Computed values

With DFT-r2SCAN, we obtain for Hf1 Pd4 Sc1 Si2 [Amm2] a compression modulus of 169 GPa.
Calculations on C1 Co1 La2 Mg1 [P4/mmm] with DFT-HSE06 yield a compression modulus of 79 GPa.
Calculations on Fr1 Hg1 Li1 Se2 [I-4m2] with PET-MAD-S 1.6 (machine-learned potential) yield a compression modulus of 25 GPa.
Calculations on Co1 Li4 S7 Sn2 [C2] with MACE-MPA-0 (machine-learned potential) yield a compression modulus of 34 GPa.
Calculations on rhombohedral CoLa2MnO6 with MACE-MPA-0 (machine-learned potential) yield a compression modulus of 163 GPa.
With PET-MAD-S 1.6 (machine-learned potential), we obtain for Hf2AgAs4 [P-4m2] a compression modulus of 97 GPa.
Calculations on Ag2 Ca3 Ga1 [P4/mmm] with PET-MAD-S 1.6 (machine-learned potential) yield a compression modulus of 42 GPa.
With rVV10, we obtain for AlSe [P63mc] a compression modulus of 31 GPa.
Calculations on Cu2 Re1 Zn1 [P4/mmm] with MACE-MPA-0 (machine-learned potential) yield a compression modulus of 189 GPa.
Calculations on WTiPt2 [Cmmm] with EAM (force field) yield a compression modulus of 159 GPa.
With MACE-MPA-0 (machine-learned potential), we obtain for La3Cd4 [Immm] a compression modulus of 35 GPa.
Calculations on Be1 Se1 Te2 Zn2 [Cm] with DFT-r2SCAN yield a compression modulus of 57 GPa.
Calculations on TaCuAl [Imma] with DFT-HSE06 yield a compression modulus of 176 GPa.
With PET-OMat-S+D3(BJ) (machine-learned potential), we obtain for KCaHgSb [P-43m] (on the lattice of KBaHgSb) a compression modulus of 13 GPa.
Calculations on cementite-type Cr3C with DFT-r2SCAN yield a compression modulus of 310 GPa.
With rev-vdW-DF2, we obtain for Hf2PtS6 [R-3] a compression modulus of 36 GPa.